LaScOs (space group P4/nmm)
functional: r²SCAN
resistivity from phonons at 300 K (in the basal plane): 52.02 μΩ cm
resistivity from phonons at 300 K (along c): 36.59 μΩ cm
electron-phonon coupling constant λ: 0.367
electrons' mean free path at 300 K: 4.886 nm

ordered CdS$_{0.6}$Se$_{0.4}$ (space group I$\bar{4}$m2), uniaxially strained by +2% along [001], zero transverse strain
functional: Stillinger-Weber (force field)
lowest optical phonon at the zone centre (negative if imaginary): 61.10 cm⁻¹

Cu$_{2}$SbAsS$_{8}$ (space group C2)
functional: LDA
volume: 22 Å³ per atom

ZnCd$_{4}$S$_{2}$Se$_{3}$ (space group R3m)
functional: r²SCAN
remark: doubtful
mean electronic relative permittivity: 6.185
long-wavelength refractive index (mean over directions): 2.487

RbAcTe$_{2}$ (space group P6$_{3}$/mmc)
functional: SevenNet-0 (machine-learned potential)
volume: 44 Å³ per atom

Ca$_{2}$P$_{2}$O$_{7}$ (space group C2/m)
functional: DD-RSH-CAM
calculated band gap: 9.9 eV
measured: Ca2P2O7 (phase not stated): optical gap = 8.3 eV

Ga3Al2P5 (space group R3m)
functional: GGA-PBEsol
volume: 20 Å³ per atom

K$_{3}$Na$_{6}$AsP$_{2}$ (space group Immm)
functional: PET-OMat-S (machine-learned potential)
shear modulus (Hill average): 11.33 GPa
Young's modulus (Hill average): 28.81 GPa
highest zone-centre vibration of the computed cell: 202.7 cm⁻¹
energy of mixing from KNa2P and KNa2As in the Fm-3m structure: 1.142 meV/atom
Poisson's ratio (Hill average): 0.272
longitudinal speed of sound in a polycrystal: 4.049 km/s

In$_{2}$C$_{3}$N$_{6}$ (space group C2/m), uniaxially strained by +3% along [100], zero transverse strain
functional: B3LYP
calculated band gap: 2.5 eV

FrCs$_{3}$Cl$_{4}$ (space group Cmmm)
functional: r²SCAN
static permittivity: 6

MgZn$_{3}$S$_{2}$SeTe (space group Pm)
functional: GGA-PBEsol
remark: doubtful
mean electronic relative permittivity: 6.600
long-wavelength refractive index (mean over directions): 2.569

K2BaTa2O7 (space group I4/mmm), on the lattice of K2SrTa2O7
functional: LDA
calculated smallest direct gap: 2.303 eV

HfNbRuZn (space group I4/mmm), +1.12% shear strain between [001] and [110]
functional: r²SCAN+SOC
density of states within about 0.2 eV of the Fermi level: 0.693 states/eV per atom
energy relative to the unstrained cell: 0.386 meV/atom
shear stress: 0.683 GPa

Bi$_{4}$TeSO$_{12}$ (space group C222)
functional: GGA-PBEsol
mean electron mass: 0.65 electron masses

HfIn$_{2}$Ga (space group I$\bar{4}$m2), constrained to the HfIn$_{2}$Al lattice
functional: HSE
remark: without LO-TO splitting
top optical phonon: 177 cm⁻¹

SiGe3O8 (space group P-4), -1.2% biaxial strain in the (001) plane
functional: r²SCAN
lowest optical phonon at the zone centre (negative if imaginary): 46.63 cm⁻¹

CaPbSe2 (space group R-3m)
functional: HSE
energy of formation: -1.4 eV per atom

Ag₂Ga₂SeSTe₂ (space group C2), +1% biaxial strain in the (001) plane
functional: MACE-MPA-0 (machine-learned potential)
lowest optical phonon at the zone centre (negative if imaginary): 25.35 cm⁻¹

TiV$_{2}$C$_{2}$ (space group R$\bar{3}$m)
functional: HSE
density of states within about 0.2 eV of the Fermi level: 0.216 states/eV per atom

AlNiCu (space group P4mm)
functional: PBEsol+DMFT
calculated band gap: 0.0 eV

ZnIn2GeO6 (space group R3)
functional: r²SCAN
volume: 11 Å³ per atom

α-Co (space group P6$_{3}$/mmc), shear strain of +4.5% between the [1$\bar{1}$00] and [0001] directions
functional: HSE
remark: doubtful: it relaxed to a cell whose proportions differ from the given one's by over 8%; without LO-TO splitting
top optical phonon: 251 cm⁻¹

Rb$_{2}$NaIrO$_{6}$ (space group Fm$\bar{3}$m)
functional: MS0
energy of formation: -1.1 eV per atom

RuCd$_{2}$ (space group I4/mcm)
functional: r²SCAN+D3(BJ)
energy of formation: 0.3 eV per atom

AlNbO$_{4}$ (space group Cmmm)
functional: SCAN+rVV10
hole mass (harmonic mean over directions): 1.617 m_e
energy relative to the I-4m2 structure: -29.94 meV/atom

Ga3AlP4 (space group Cm)
functional: MACE-MPA-0 (machine-learned potential)
volume: 21 Å³ per atom

SnGe$_{2}$C (space group R3m), P = 4 GPa
functional: GGA-PBEsol
volume: 18 Å³ per atom

LiAg$_{2}$Si (space group Fm$\bar{3}$m)
functional: WC
lowest optical phonon at the zone centre (negative if imaginary): 107.0 cm⁻¹

Sc2Se2Te (space group R-3m)
functional: HSE
calculated band gap: 1.8 eV

L21 NbRu$_{2}$Al, biaxially strained by +0.5% in the (001) plane
functional: rev-vdW-DF2
remark: without LO-TO splitting
top optical phonon: 300 cm⁻¹

MgPdGa (space group P-6m2)
functional: PET-OMat-S (machine-learned potential)
lowest optical phonon at the zone centre (negative if imaginary): 72.17 cm⁻¹

Cs$_{3}$ReO$_{4}$ (space group I$\bar{4}$2m)
functional: LDA
volume: 22 Å³ per atom